amorphous indium gallium zinc oxide with an atomic ratio of In:Ga:Zn = 3:2:1, O atom (bonded to 1 In, 2 Ga and 1 Zn; 3.13 Å from the defect) at an O vacancy (charge 0; the missing O was bonded to 3 In and 1 Zn; nearest metals In at 1.9 Å, Zn at 1.9 Å, In at 2.1 Å, In at 3.2 Å and Zn at 3.5 Å) by HSE06 on r2SCAN geometries (remark: such values missed their lab check; a learned potential made the glass; it may ionize in a larger cell) → ¹⁷O quadrupole coupling constant (C_Q) 0.96 MHz
amorphous indium gallium oxide with an atomic In:Ga ratio of 1:1, O atom (bonded to 1 In and 2 Ga; 3.54 Å from the defect) at an O vacancy with one H 4.3 Å away (charge -1; as H on metal; the missing O was bonded to 1 In and 2 Ga; the metals nearest to the vacant site are Ga at 1.6 Å, Ga at 1.7 Å, In at 1.8 Å, Ga at 2.7 Å and Ga at 4.2 Å) by HSE06 on r2SCAN geometries (remark: such values missed their lab check; a learned potential made the glass; metals trap two of the electrons, and in HSE06 such forms are almost never as stable as charge +1) → ¹⁷O quadrupole coupling constant (C_Q) 5.88 MHz
amorphous indium gallium oxide with an atomic In:Ga ratio of 1:5, O atom (bonded to 3 Ga; 2.80 Å from the defect) at an O vacancy (charge +2; the missing O was bonded to 1 In and 2 Ga; nearest metals Ga at 2.2 Å, In at 2.3 Å, Ga at 2.7 Å, Ga at 2.9 Å and Ga at 3.3 Å) by HSE06 on r2SCAN geometries (remark: such values missed their lab check; a learned potential made the glass) → ¹⁷O quadrupole coupling constant (C_Q) 4.83 MHz
amorphous phase of InGaZnO₄ (270 K/ps quench), O atom (bonded to 2 In and 1 Ga; 2.90 Å from the defect) at an O vacancy with one H 2.7 Å away (charge -1; as H on metal; the missing O was bonded to 1 In, 1 Ga and 1 Zn; the metals nearest to the vacant site are In at 1.3 Å, Ga at 1.6 Å, Zn at 2.7 Å, In at 3.1 Å and Ga at 3.4 Å) by DFT-r2SCAN (remark: such values missed their lab check; a learned potential made the glass; metals trap two of the electrons, and in HSE06 such forms are almost never as stable as charge +1) → ¹⁷O quadrupole coupling constant (C_Q) 4.28 MHz, electric-field-gradient (EFG) asymmetry η 0.27
amorphous indium gallium oxide with an atomic In:Ga ratio of 2:1, O atom (bonded to 4 In; 2.41 Å from the defect) at an O vacancy holding one H (charge +1; as H on metal; the missing O was bonded to 4 In; nearest metals In at 2.0 Å, In at 2.3 Å, In at 2.4 Å, In at 2.5 Å and In at 3.3 Å) by DFT-r2SCAN (remark: such values missed their lab check; a learned potential made the glass; includes a lasting rearrangement of the glass) → ¹⁷O quadrupole coupling constant (C_Q) 2.21 MHz, electric-field-gradient (EFG) asymmetry η 0.22
amorphous indium zinc oxide with an atomic In:Zn ratio of 1:2, O atom (bonded to 3 In and 1 Zn; 2.89 Å from the defect) at an O vacancy (charge +2; the missing O was bonded to 3 In and 1 Zn; nearest metals In at 2.2 Å, Zn at 2.2 Å, In at 2.5 Å, In at 2.5 Å and Zn at 3.2 Å) by DFT-r2SCAN (remark: such values missed their lab check; a learned potential made the glass; includes a lasting rearrangement of the glass) → ¹⁷O quadrupole coupling constant (C_Q) -3.64 MHz, electric-field-gradient (EFG) asymmetry η 0.68
amorphous gallium zinc oxide with an atomic Ga:Zn ratio of 1:1, O atom (bonded to 3 Ga and 1 Zn; 3.11 Å from the defect) at an O vacancy (charge 0; the missing O was bonded to 2 Ga and 1 Zn; nearest metals Ga at 1.5 Å, Ga at 1.7 Å, Ga at 3.5 Å, Ga at 3.6 Å and Zn at 3.6 Å) by DFT-r2SCAN (remark: such values missed their lab check; a learned potential made the glass; includes a lasting rearrangement of the glass) → ¹⁷O quadrupole coupling constant (C_Q) 3.99 MHz, electric-field-gradient (EFG) asymmetry η 0.86